Computed values

At the PW6B95-D3(BJ)//ωB97X-D3(BJ) level, the gas-phase silylation MoCl5 + Si2H6 → Mo(SiH3)Cl4 + SiH3Cl (remark: not checked against measurements) shows a 298 K reaction enthalpy of -55.6 kJ/mol. At the ωB97M-V//ωB97X-D3(BJ) level, gaseous Zn(allyl)Cl (name: (allyl)chlorozinc) shows a cation relaxation energy (E_relaxed − E_neutral geometry) of -0.48 eV. According to rev-vdW-DF2, an ordered monolayer of the thiol C10H5F17S (R-SH → RS* + ½ H2, R = 1H,1H,2H,2H-perfluorodecyl) on clean copper (111) surface (2.6 molecules/nm², 1 per cell) (remark: without the metal adatoms that real thiolates bind) has a number of gauche dihedrals in the tail chains of 1 per cell, an average number of molecule–surface bonds of 3 per molecule and an avg. bond length, adsorbate S to substrate Cu of 2.45 Å. According to r²SCAN, the IDB* inversion domain boundary on (11-20) in gallium monoarsenide (P63mc) has an excess volume per unit fault area, ΔV/A of 0.091 Å. At the r2SCAN+rVV10 level, the etch step (*Si)2(*SiCl)SiCl + HCl(g) → (*Si)2SiCl2 + *SiHCl (HCl breaking the Si-Si dimer bond; doped with P; P in place of a subsurface Si, two bonds from the site) on (2×1)-reconstructed Si(100) surface with each dimer atom capped by a single Cl (cell area 1.18 nm²) (remark: a state is metallic, and so sensitive to the k-mesh; for very heavy doping, and the dopant's effect is uncertain by about 0.1 eV) shows a change in zero-point energy from the separated reactants to the product of 0.06 eV. At the r2SCAN + a Boltzmann size-effect model level, the Al-Mo compound Al8Mo3 (C2/m) (single-crystalline, (101) top surface, in-plane current with I ⟂ [010], specularity parameter p = 0 at all surfaces) (remark: not checked against measurements; its bulk resistivity comes from a calculation that missed its lab check; it has a gap in HSE06, so may be no metal) shows a square-wire resistivity at 295 K and 5 nm linewidth of 1050 uOhm cm, a square-wire resistivity at 295 K and 10 nm linewidth of 679 uOhm cm and a square-wire resistivity at 295 K and 20 nm linewidth of 471 uOhm cm. At the HSE06 on r2SCAN+rVV10 geometries level, charge-compensated Ca-doped tetragonal ZrO2 (P42/nmc) with Ca on 3.12% of cation sites and vacancies on 1.56% of O sites (on a (111) polar-phase template at -2% epitaxial strain, in its own energetically favored orientation, one Zr31CaO63 quasirandom configuration) (remark: not checked against measurements) shows a calculated bandgap (counting any defect levels) of 5.62 eV. At the transition-state theory on rev-vdW-DF2//r2SCAN+rVV10 level, the reaction SiH2Cl2(g) → SiH2Cl* + Cl* (dissociative adsorption) at the two atoms of one dimer (bare Si and bare Si) on Si(001)-(2×1) with H on the surrounding sites and one subsurface Ge atom right under the reaction site (2.36 nm² supercell) (remark: r2SCAN+rVV10 missed its lab check on barriers) shows a log10(rate/s⁻¹) per free site from the gas at 1 Torr, 400 °C of 2.8, a log10(rate/s⁻¹) per free site from the gas at 1 Torr, 600 °C of 2.5, a log10(rate/s⁻¹) per free site from the gas at 1 Torr, 800 °C of 2.4, a log10(rate/s⁻¹) per free site from the gas at 1 Torr, 1000 °C of 2.3, a log₁₀ of the first-order rate constant for reaction from the adsorbed state, in s⁻¹, at 400 °C of 11.2 and a log₁₀ of the first-order rate constant for reaction from the adsorbed state, in s⁻¹, at 600 °C of 11.3.